Calculated properties

* zinc-blende tin carbide: LDA Poisson's ratio (Hill average) 0.236, longitudinal speed of sound in a polycrystal 6.183 km/s, transverse speed of sound in a polycrystal 3.635 km/s, elastic Debye temperature 479.8 K
* cubic indium nitride, (110) surface, t_film = 3.5 Å: revTPSS ionization potential 5.4 eV
* Al2NbRu4Ti [#166], neutral Al vacancy, 32-atom supercell, referenced to the pure elements: PBE formation energy 4.9 eV
* CGePbTe [#160], two-dimensional crystal, 2L: LDA (remark: doubtful) work function 3.4 eV
* SSeTa2Te6W2 [#6]: WC formation energy -0.3 eV per atom
* HfZrAl6 [I4mm], (100) surface, 6.0 Å film: PBEsol density of states within about 0.2 eV of the Fermi level 0.677 states/eV per atom
* LaO [Fm-3m], (110) surface, 9.0 Å film: MACE-MPA-0 (machine-learned potential) surface energy 1.2 J/m²
* calcium carbide [#63], (001) surface, t_film = 11.9 Å: LDA work function 2.8 eV